Q: What does r²SCAN on r²SCAN+rVV10 geometries give for a C atom (in a molecule with no bond to the surface; bonded to 3 H and N; one of 6 alike) of intact adsorbed SiH(NMe2)3 on amorphous SiO2 with 4.1 OH per nm² (coverage 0.69 per nm²) (remark: one small patch, and a learned potential made the glass; the surface is metastable, as it has a lower form)?
A: The net Bader charge of the carbon atom in the ground state is 0.31 e, the Bader charge on core-ionised C, counting the hole's positive charge is -0.80 e, the number of electrons gained by the adsorbate on core-hole formation from Bader analysis, which overestimates the charge transfer is 0.07 and the spread of the C 1s initial-state shifts across like atoms (highest minus lowest) is 0.62 eV.

Task: estimate the r²SCAN on r²SCAN+rVV10 geometries result for a C atom (bonded to 3 H and N; one of 4 alike) of intact adsorbed SiMe2(NMe2)2 on bare monoclinic HfO2(-111) (coverage 0.76 per nm²) (remark: at best metastable, as a reacted form is lower).
Answer: net Bader charge of the carbon atom in the ground state 0.29 e, Bader charge on core-ionised C, counting the hole's positive charge -0.79 e, number of electrons gained by the adsorbate on core-hole formation from Bader analysis, which overestimates the charge transfer 0.12 and spread of the C 1s initial-state shifts across like atoms (highest minus lowest) 0.54 eV

Q: What does r²SCAN on r²SCAN+rVV10 geometries give for a C atom (in C7H12HfNO; bonded to 3 H and N; one of 2 alike) of the adsorbed product of the step O-Hf(C5H5)(NMe2)2* + H2O → O-Hf(C5H5)(NMe2)(OH)* + HNMe2 (earlier: HfCp(NMe2)3 binds at O-H and loses NMe2 as HNMe2) on OH-terminated m-ZrO₂(-111) (4.5 bridging OH nm⁻²) (surface coverage 0.75 nm⁻²) (remark: the product may have lower forms)?
A: The net Bader charge of the carbon atom in the ground state is 0.33 e, the Bader charge on core-ionised C, counting the hole's positive charge is -0.78 e and the number of electrons gained by the adsorbate on core-hole formation from Bader analysis, which overestimates the charge transfer is 0.15.

Q: What does r²SCAN on r²SCAN+rVV10 geometries give for a C atom (bonded to N and 2 C, and to Ru of the surface; C-N 1.38 Å, C-C 1.42 to 1.46 Å, C-surface Ru 2.19 Å) of intact adsorbed benzotriazole on bare Ru(0001) (coverage 0.99 per nm²)?
A: The net Bader charge of the carbon atom in the ground state is 0.32 e, the Bader charge on core-ionised C, counting the hole's positive charge is -0.82 e and the number of electrons gained by the adsorbate on core-hole formation from Bader analysis, which overestimates the charge transfer is 0.91.